First-principles data

- In2O3-SnO2-ZnO glass (34.2 mol% SnO2 and 28.8 mol% ZnO, balance In2O3): r2SCAN+rVV10 (remark: a learned potential made the glass; this method failed its lab check; its conductivities tend to be low) Allen-Feldman thermal conductivity at 100 K 0.445 W/m·K, Allen-Feldman thermal conductivity at 150 K 0.587 W/m·K, Allen-Feldman thermal conductivity at 200 K 0.686 W/m·K, Allen-Feldman thermal conductivity at 250 K 0.753 W/m·K, Allen-Feldman thermal conductivity at 400 K 0.855 W/m·K, Allen-Feldman thermal conductivity at 500 K 0.885 W/m·K
- Ta2O5-HfO2-ZrO2-SiO2 glass (molar ratio 41.8:25.5:25.5:7.1): r2SCAN+rVV10 (remark: a learned potential made the glass; this method failed its lab check; its conductivities tend to be low) Allen-Feldman thermal conductivity at 600 K 0.870 W/m·K
- SnO2-In2O3-SiO2 glass (molar ratio 64.2:23.5:12.3): r2SCAN+rVV10 (remark: a learned potential made the glass; this method failed its lab check; its conductivities tend to be low) Allen-Feldman thermal conductivity at 100 K 0.407 W/m·K, Allen-Feldman thermal conductivity at 150 K 0.538 W/m·K, Allen-Feldman thermal conductivity at 200 K 0.628 W/m·K, Allen-Feldman thermal conductivity at 250 K 0.691 W/m·K, Allen-Feldman thermal conductivity at 400 K 0.789 W/m·K, Allen-Feldman thermal conductivity at 500 K 0.819 W/m·K
- Si0.69Zr0.18Al0.13O0.63N0.87 glass: r2SCAN+rVV10 (remark: a learned potential made the glass; this method failed its lab check; its conductivities tend to be low) Allen-Feldman thermal conductivity at 100 K 0.409 W/m·K, Allen-Feldman thermal conductivity at 150 K 0.624 W/m·K, Allen-Feldman thermal conductivity at 200 K 0.789 W/m·K, Allen-Feldman thermal conductivity at 250 K 0.913 W/m·K, Allen-Feldman thermal conductivity at 400 K 1.13 W/m·K, Allen-Feldman thermal conductivity at 500 K 1.21 W/m·K